Computed values

Task: estimate the r2SCAN result for orthorhombic Fe₃CoPt₄ [Pmma, no. 51].
Answer: formation energy per atom -0.3 eV/atom

Task: estimate the r2SCAN result for monoclinic Sc₈PtCu₂ [C2/m, no. 12].
Answer: formation energy per atom -0.4 eV/atom